strontium platinum fluoride (SrPtF$_{6}$) (P$\bar{3}$1c) by r²SCAN -> electronic permittivity 2.36, ionic permittivity 2.51, refractive index 1.54, birefringence 0.031, reflectance below the gap 0.045, electronic polarisability 9.35 Å³ per formula unit